First-principles data

GaN, substitutional iron impurity at the gallium site neighboring a nitrogen self-interstitial, charge 0, spin 2, about Cs symmetry, nucleus: Ga with 4 N at 1.94 to 1.96 Å, 3.16 Å from the atom with the most spin, mean of 2 alike / HSE06 / ⁶⁹Ga quadrupole coupling constant -4.90 MHz / quadrupole asymmetry parameter 0.73 / integrated spin magnetization in the atom's Voronoi volume 0.009 electrons / integrated s spin density inside the atomic PAW sphere 0.002 electrons / net p-electron spin within the atom's projector augmented-wave sphere 0.004 electrons / d-projected spin magnetization within the atom's PAW sphere 0.003 electrons